Sc4Sb3Se (Pm-3m); DFT-PBEsol; lowest optical phonon at the zone centre (negative if imaginary): 65.71 cm⁻¹; electron-phonon coupling constant λ: 0.234; electrons' mean free path at 300 K: 9.639 nm
Rb3NbSe3Te (R3m); DFT-r2SCAN; hole mass (harmonic mean over directions): 2.430 m_e